Y2NbO5 [P-1] | r2SCAN | density 5.45 g cm⁻³ | decomposition energy (negative if stable) 112 meV per atom | atomisation energy per atom 7.03 eV per atom
CsHgF2 [P-4m2] | HSEsol | heat of formation -1.93 eV per atom
Sr2IrO4 [I41/acd] | r2SCAN | shear modulus 54 GPa | modulus of elasticity 143 GPa
Pt2WO5 [P1] | r2SCAN (remark: the magnetic order is undecided) | maximum local magnetic moment 0.33 μ_B | μ0M 0.02 T | magnitude of the spin polarisation of the Fermi-level density of states 23 % | energy of the lowest non-ferromagnetic order relative to the ferromagnetic state 0.0 meV per magnetic atom